| Compound | Space group | System | Theory | Remark | Density of states within about 0.4 eV of the Fermi energy [states/eV per atom] |
|---|---|---|---|---|---|
| hexagonal Sr2NiCuSb2 | P-6m2 | neutral vacancy on the Sb sublattice (V_Sb) (next to 3 Cu), 24 atoms/cell | DFT-r2SCAN | doubtful | 0.390 |